When the IrNi$_{2}$(131) surface (space group Cmcm, orthorhombic) is calculated with RPBE (remark: on (131), next to Ir), the RPBE energy barrier for dissociative chemisorption of CH$_{4}$(g) is 0.85 eV and the transition-state energy E$_{TS}$ for dissociative adsorption of CH$_{4}$ with the RPBE functional is 0.85 eV. We ran RPBE on the (112) surface of In2AsP (space group P-4m2) (remark: on (112), C next to In, H to P) and found that its RPBE energy barrier for dissociative chemisorption of CH$_{4}$(g) is 1.935 eV, its transition-state energy E$_{TS}$ for dissociative adsorption of CH$_{4}$ with the RPBE functional is 1.93 eV and its DFT-RPBE energy of side-by-side CH$_{4}$ dissociation products is 0.49 eV. When the OsV(110) surface (space group Pm$\bar{3}$m, cubic) is calculated with RPBE (remark: on (110), C next to V, H to Os and V), the RPBE energy barrier for dissociative chemisorption of CH$_{4}$(g) is 0.80 eV, the transition-state energy E$_{TS}$ for dissociative adsorption of CH$_{4}$ with the RPBE functional is 0.80 eV and the DFT-RPBE energy of side-by-side CH$_{4}$ dissociation products is 0.18 eV.